Calculated properties

Formula; Symmetry; Case; Functional; Remark; ΔE_f [eV/atom]; observed
Cs2SeTeS; Cc, monoclinic; -; r2SCAN; -; -0.9; -
PtAsN; P213, cubic; -; r2SCAN; doubtful: it includes the strain energy of another functional's geometry; 0.0; -
Nb3Ti3Ge2Si; P-62m, hexagonal; -; LDA; doubtful: it includes the strain energy of another functional's geometry; -0.6; -
Ta4WC5; C2/m, monoclinic; -; MACE-MPA-0 (machine-learned potential); -; -0.5; -
RbCdBiBr2Cl4; C2, monoclinic; -; PET-OMAD-S (machine-learned potential); -; -1.2; -
HfPtSe3Te; C2/m; sheet, 1 layer; r2SCAN+rVV10; doubtful: it includes the strain energy of another functional's geometry; -0.8; -
ZnSiO3; R3m, rhombohedral; -; HSE06; -; -2.1; ZnSiO3 (phase not stated): formation enthalpy = -1263 kJ/mol (298 K)
Ag4MoWO8; F-43m, cubic; -; MS2; doubtful: it includes the strain energy of another functional's geometry; -1.2; -
PdPt3Cu4; Im-3m; -; PBEsol; -; -0.1; -
YRu2CP; Cmcm, orthorhombic; -; SOGGA; doubtful: it includes the strain energy of another functional's geometry; -0.7; -
Fe6Co; R-3m, rhombohedral; -; PET-OMat-S (machine-learned potential); -; 0.0; -
stannite Cu2CdGeSe4; -; -; PBEsol; -; -0.3; -
IrSi; P21/c; -; MACE-MPA-0 (machine-learned potential); -; -0.6; IrSi (Pnma): formation enthalpy = -134 kJ/mol, or -0.694 eV/atom (298 K)
Al2B6P2Sb5As; Cm; -; HSE06; doubtful: it includes the strain energy of another functional's geometry; 0.3; -
Ti2WB2; P4/mbm, tetragonal; -; PBEsol; -; -0.7; -
UReB4; Cmmm; -; PET-OMat-S (machine-learned potential); -; -0.5; -
InGa3S6; P1, triclinic; -; PBEsol; -; -0.7; -
La8As2PNS3; C2/m, monoclinic; -; PET-OMat-S (machine-learned potential); -; -1.7; -
NbCoP; Pnma; -; SevenNet-l3i5 (machine-learned potential); -; -0.9; -
BiInSb2Se6; Cm, monoclinic; freestanding sheet, 1 layer; SCAN+rVV10; doubtful: it includes the strain energy of another functional's geometry; -0.3; -
Sc4Bi4Te3Se; I4mm; -; PBEsol; -; -0.8; -
Sr6Pt2Au; P-31m, trigonal; -; PET-MAD-S 1.6 (machine-learned potential); -; -0.7; -
SrPtAs; I41md, tetragonal; -; PET-MAD-S 1.6 (machine-learned potential); -; -1.2; -
CsLiTiF6; P312, trigonal; -; PET-MAD-S 1.6 (machine-learned potential); -; -3.5; -
CaAuCuGe2; I-4m2, tetragonal; -; HSE06; doubtful: it includes the strain energy of another functional's geometry; -0.4; -
Ag2BiO4; I41/a, tetragonal; -; r2SCAN; -; -0.6; -
Pt3Te2; R32; -; HSE06; doubtful: it includes the strain energy of another functional's geometry; -0.4; -
PbHg3Se4; I-42m, tetragonal; -; PBEsol; -; -0.2; -
SrCaAu2Zn2; P-3m1, trigonal; -; PBEsol; -; -0.6; -
Ta2NiPd3Au2; C222, orthorhombic; -; LDA; doubtful: it includes the strain energy of another functional's geometry; -0.3; -
SrCa3Au2O4Cl2; Pm; -; r2SCAN; -; -2.3; -
Mn3WFe2B4; Amm2, orthorhombic; -; TM; doubtful: it includes the strain energy of another functional's geometry; -0.5; -